Task: estimate the DD-PBE0 on HSE06 geometries result for substitutional Se on the N site (Se_N) in aluminium nitride (charge 0, spin 1/2, about Cs symmetry, nucleus: N with 4 Al at 1.85 to 1.90 Å, 3.25 Å from the atom with the most spin).
Answer: isotropic ¹⁴N hfcc 32.0 MHz, axial part b of the ¹⁴N hyperfine interaction (A∥ = a_iso + 2b) 2.10 MHz, ¹⁴N nuclear quadrupole coupling constant -0.23 MHz and Voronoi spin population of the atom 0.059 electrons

Task: estimate the r²SCAN on HSE06 geometries result for Al on B's site next to B on N's site in h-BN (P63/mmc) (at the measured lattice, charge +1, spin 1/2, about Cs symmetry, nucleus: N with 3 B at 1.45 to 1.47 Å, 2.41 Å from the atom with the most spin, mean of 2 alike) (remark: in a test radical the isotropic part was over 25% off the all-electron value).
Answer: isotropic ¹⁴N hfcc 2.91 MHz and axial part b of the ¹⁴N hyperfine interaction (A∥ = a_iso + 2b) 1.85 MHz